r2SCAN gives Fe$_2$Ru$_3$Ga (P4/mmm) a net magnetic moment of 0.00 μB/atom.
HSE06+D3 gives CuFeInO$_4$ (P2/m) a net magnetic moment of 0.00 μB/atom.
r2SCAN+U predicts that NiRuTaO6 (Pmmm) has a net magnetic moment of 0.00 μB/atom.
r2SCAN+rVV10 predicts that In$_3$P$_2$ (Cm) has a net magnetic moment of 0.00 μB/atom.
r2SCAN gives ZrFeCo$_4$Al$_2$ (I4$_1$/amd) a net magnetic moment of 0.75 μB/atom.
r2SCAN+U predicts that Mn7Ti4O18 (P3) (remark: the magnetic order is undecided) has a net magnetic moment of 0.45 μB/atom.
r2SCAN gives In(NH3)F3 (R3c) a net magnetic moment of 0.00 μB/atom.
r2SCAN predicts that Cu$_6$In (P$\bar{3}$m1) has a net magnetic moment of 0.00 μB/atom.
r2SCAN+rVV10 predicts that SnRu$_2$Se$_4$ (Pnma) has a net magnetic moment of 0.00 μB/atom.
r2SCAN+U predicts that NiMnIn$_2$O$_6$ (P2$_1$/c) has a net magnetic moment of 0.50 μB/atom.
r2SCAN gives PdInF$_5$ (P2$_1$/c) a net magnetic moment of 0.00 μB/atom.
r2SCAN+rVV10 gives Ga5BiP4 (Pmm2) a net magnetic moment of 0.00 μB/atom.
r2SCAN+rVV10 predicts that LaNi$_2$Au$_3$Sb$_4$ (Amm2) has a net magnetic moment of 0.00 μB/atom.
r2SCAN+rVV10 predicts that SnTe$_3$ (P$\bar{3}$m1) has a net magnetic moment of 0.00 μB/atom.
r2SCAN predicts that BaAcGe3 (I-42d, No. 122) has a net magnetic moment of 0.00 μB/atom.
r2SCAN predicts that Ca$_2$Fe$_3$RuSi$_4$ (P1) has a net magnetic moment of 0.00 μB/atom.
r2SCAN gives CuZr$_2$O$_5$ (P2$_1$) a net magnetic moment of 0.00 μB/atom.
r2SCAN+rVV10 gives NiFe$_2$Se$_3$ (Cmme) a net magnetic moment of 0.17 μB/atom.
r2SCAN+U gives PtTiF4 (P-1) (remark: the magnetic order is undecided) a net magnetic moment of 0.02 μB/atom.
r2SCAN gives Y$_2$MgSnO$_6$ (P2$_1$/c) a net magnetic moment of 0.00 μB/atom.
r2SCAN+rVV10 gives ScVAsSe$_2$ (P2/m) (remark: the magnetic order is undecided) a net magnetic moment of 0.00 μB/atom.
r2SCAN gives Ba$_3$Zn$_2$O$_5$ (P4/mmm) a net magnetic moment of 0.00 μB/atom.
r2SCAN predicts that MnFePt$_2$ (P4/mmm) has a net magnetic moment of 0.00 μB/atom.
r2SCAN+rVV10 predicts that ZnFeAuSe$_3$ (Pca2$_1$) has a net magnetic moment of 0.00 μB/atom.